Simulation summary

SevenNet-0 (machine-learned potential) run on intermetallic CoCuPd8 (space group Cmmm) (remark: without LO-TO splitting) finished: highest zone-center phonon frequency = 215 cm⁻¹
optB88-vdW run on Mg2Sc6N (magnesium scandium nitride) (space group Fm-3m) finished: volume = 20.9 Å³ per atom
PBEsol run on half-Heusler TiCoAs (space group F-43m), at 8 GPa finished: lowest optical phonon at the zone centre (negative if imaginary) = 277.5 cm⁻¹
rSCAN run on Ga3NAs2 (space group P3m1), -1.2% biaxial strain in the (10-10) plane finished: density of states within about 0.2 eV of the Fermi level = 0.071 states/eV per atom
EAM (force field) run on L12 Pt3Ag (space group Pm-3m), +0.8% uniaxial strain along [001] finished: lowest optical phonon at the zone centre (negative if imaginary) = 99.75 cm⁻¹
OFR2 run on Ca2PbSe3 (calcium lead selenide) (space group P-3m1) finished: hole mass (harmonic mean over directions) = 0.353 m_e
r2SCAN run on HgZn4S4Te (space group R3m) finished: density = 5.297 g/cm³, mean distance to the nearest neighbour = 2.383 Å, lattice constant a = 3.979 Å, lattice constant c = 49.23 Å, mean distance from the Hg site to its 4 nearest neighbours = 2.533 Å
PBEsol run on intermetallic CaNiZnAl2 (space group I4mm), on the lattice of SrNiZnAl2 finished: computed band gap = 0.00 eV
HSE06 run on BSi2As (space group I-42d), -1.5% biaxial strain in the (001) plane finished: computed smallest direct gap = 0.645 eV, energy relative to the unstrained cell = 5.663 meV/atom, mean in-plane stress, positive in tension = -3.804 GPa
HSE06 run on RbCdIrBr6 (rubidium cadmium iridium bromide) (space group P312) finished: density = 4.536 g/cm³, mean distance to the nearest neighbour = 2.634 Å, lattice constant a = 6.911 Å, lattice constant c = 7.696 Å, mean distance from Br to its 2 nearest neighbours = 2.639 Å
HSE06 run on Nb6SnBi (space group Pm-3) finished: lowest optical phonon at the zone centre (negative if imaginary) = 91.51 cm⁻¹
PBEsol run on Mn2N (manganese nitride) (space group Pnnm) finished: net magnetic moment = 1.16 μB per atom
PBEsol run on CdPbAs2 (cadmium lead arsenide) (space group P-4m2) (remark: metallic, and in good metals electrons carry most of the heat; the lattice part leaves out scattering by electrons, so may be too high) finished: lowest optical phonon at the zone centre (negative if imaginary) = 32.58 cm⁻¹, mean lattice thermal conductivity at 300 K = 6.918 W/(m K), lattice thermal conductivity across the c axis at 300 K = 7.152 W/(m K), lattice thermal conductivity along the c axis at 300 K = 6.450 W/(m K), mean lattice thermal conductivity at 300 K with a single isotope of each element = 6.993 W/(m K)
LDA run on intermetallic Sr2IrZn (space group R3m) finished: density of states within about 0.2 eV of the Fermi level = 0.669 states/eV per atom
HSE06 run on YPtP (space group P-6m2) finished: density of states within about 0.2 eV of the Fermi level = 0.316 states/eV per atom, mean Fermi velocity = 6.184 10⁵ m/s
PET-MAD-S 1.6 (machine-learned potential) run on SrLa2Hg3 (space group P4/mmm), +4.5% shear strain between [100] and [001] finished: lowest optical phonon at the zone centre (negative if imaginary) = 35.86 cm⁻¹
r2SCAN run on ZrWSn2Se4S4 (space group P-1) (remark: doubtful: the cell and its end members may not have kept one structure) finished: energy of mixing from ZrWSn2S8 and ZrWSn2Se8 in the C2/m structure = -0.841 meV/atom
PBEsol run on PbCdSn2Se4 (space group C2/m) finished: shear modulus (Hill average) = 23.64 GPa, Young's modulus (Hill average) = 62.25 GPa, Poisson's ratio (Hill average) = 0.317, longitudinal speed of sound in a polycrystal = 3.551 km/s, transverse speed of sound in a polycrystal = 1.839 km/s
HISS run on intermetallic ZrAl3 (space group Pm-3m), at 12 GPa (remark: without LO-TO splitting) finished: highest zone-center phonon frequency = 389 cm⁻¹
MACE-MPA-0 (machine-learned potential) run on SrCa4Bi2O2 (space group Pmm2) finished: transverse speed of sound in a polycrystal = 2.357 km/s, elastic Debye temperature = 262.7 K
HSE06 run on CsKAgSb (cesium potassium silver antimonide) (space group P2_1/m) finished: volume = 38.7 Å³ per atom
PBEsol run on Cd3N (cadmium nitride) (space group P-6m2) finished: density of states within about 0.2 eV of the Fermi level = 0.541 states/eV per atom, mean Fermi velocity = 4.643 10⁵ m/s
r2SCAN+D3(BJ) run on CaBiSbF8 (space group Cm) finished: density = 5.280 g/cm³, mean distance to the nearest neighbour = 2.159 Å, lattice constant a = 10.92 Å, lattice constant b = 7.314 Å, lattice constant c = 4.371 Å, β of the conventional cell = 109.6 °
r2SCAN run on monoclinic AgCNS, at 8 GPa finished: lowest optical phonon at the zone centre (negative if imaginary) = 28.08 cm⁻¹, mean electronic relative permittivity = 5.438, long-wavelength refractive index (mean over directions) = 2.332